{"formula": "InGaZnO₄ in the amorphous state", "case": "In atom (with a share of the trapped electrons; neighbours O at 2.17, 2.21, 2.25 and 2.27 Å; nearest metal Ga at 2.74 Å; 1.7 Å from the defect) at an O vacancy (charge 0; the missing O was bonded to 1 In, 1 Ga and 2 Zn; nearest metals In at 1.7 Å, Ga at 1.7 Å, Zn at 2.4 Å, Zn at 2.8 Å and In at 3.6 Å)", "xc": "LAK on r2SCAN geometries", "remark": "such values missed their lab check, which had only other elements; a learned potential made the glass", "quadrupole coupling C_Q of ¹¹⁵In [MHz]": 150, "field-gradient asymmetry η": 0.59}